Calculated properties

Crystal & Space group & System & Theory & Remark & Surface energy γ [J/m^2] \\
\hline
MgCu2Se2 & R-3m, rhombohedral & (11-20) surface plane, 11.7 Å thick & optB86b-vdW & doubtful: it includes the strain energy of another functional's geometry & 0.6 \\